At the DFT-PBE level, ZnMn2O4 (zinc manganite) in Imma ((001)-plane biaxial strain: +1%, cell clamped out of plane) shows a largest atomic spin magnetic moment of 4.102 μ_B.
At the revPBE+D3(BJ)-ATM level, ordered Sc0.5In0.5N in P3m1 ((0001)-plane biaxial strain: -3%, cell clamped out of plane) shows a softest optical mode frequency at q = 0 (negative if unstable) of 104.8 cm⁻¹ and an orientationally averaged electronic relative permittivity εr,∞ of 6.556.
According to DFT (LDA), In2 O5 Sr2 in Ima2 (cell parameters taken from Ba2In2O5) has a calculated min. direct gap of 0.791 eV.
According to DFT-PBEsol, B4 Cr3 in Immm ((100)-plane biaxial strain: +4.5%) has a density of states within about 0.2 eV of the Fermi energy of 0.704 states/eV per atom, an E_strained − E_unstrained of 60.71 meV/atom and an average in-plane normal stress (+ tensile, − compressive) of 26.70 GPa.
At the DFT-PBE level, Cl4 Co1 Li2 in Cmmm (uniaxial strain ε = +1.6% along [100]) (remark: without LO-TO splitting) shows a highest Γ-point phonon frequency of 341 cm⁻¹.
At the PET-MAD-S 1.6 (machine-learned potential) level, ordered Ge0.5Sn2.5N4 in R-3m shows a cell volume per atom of 12.6 Å3/atom.
At the revPBE level, Sr1 Zn2 in Fd-3m shows a calculated VBM–CBM gap of 0.00 eV.
Measurements on unstrained In2O3 (Ia-3) find an electron mass of 0.3 m_e (density-of-states). According to DFT-PBEsol, corundum-type In2O3 in R-3c (-2.4% biaxial strain in the (0001) plane) has an effective mass of electrons of 0.16 m₀.